An O atom (bonded to 2 Ga and 1 Zn; 1.87 Å from the defect) at interstitial H (charge -1; as a hydroxyl; nearest metals Ga at 2.4 Å, Zn at 2.5 Å, Zn at 2.6 Å, Zn at 2.6 Å and Ga at 2.7 Å) in amorphous Ga-Zn oxide (Ga:Zn = 2:1) was studied in r2SCAN (remark: not checked against measurements; a learned potential made the glass; metals trap two of the electrons; includes a lasting rearrangement of the glass; without the cell's charged background, about 0.2 eV higher per unit of positive charge; with the core hole its sign may differ), where its initial-state O 1s core-level binding energy shift relative to the O average in the defect-free film equals -0.04 eV and its defect-induced initial-state shift in the O 1s binding energy of the same atom equals 0.32 eV.